CsCuTeO$_{3}$ [P2$_{1}$/m] was studied in HSE, where its calculated electronic band gap equals 3.54 eV.